rhombohedral K2Pt(IO3)6 in R-3, rhombohedral
functional: r2SCAN with spin–orbit coupling
valence spin splitting: 0.00 meV
valence spin splitting coefficient α: 0.00 eV Å
conduction spin splitting: 0.00 meV
conduction spin splitting coefficient α: 0.00 eV Å